Formula, Symmetry, Case, Functional, Result
SrAu2In (10-10), P6_3/mmc, 12.4 Å film, HSE06, WF 3.19 eV
Nb2WTiC4, R3m, -, PET-OMAD-S (machine-learned potential), isotropic shear modulus μ (Hill approximation) 147.9 GPa; E_Hill 378.0 GPa; C11 473.8 GPa; C12 169.4 GPa; C13 208.0 GPa; C33 434.8 GPa